With r2SCAN meta-GGA, we obtain for an N dangling bond (backed by two Si and one Ga) with O in place of the N near the interface of Si3N4 on the polar faces of Al0.25Ga0.75N (1.1 Å into the amorphous Si3N4 from interface 1, the metal face, (0001), of Al0.25Ga0.75N against Si3N4) (remark: one site in one model; not checked against measurements) a passivation reaction energy (negative if exothermic) exchanging atoms with O2 molecules and N2 molecules (Fermi level at mid-gap of Al0.25Ga0.75N) of -3.78 eV.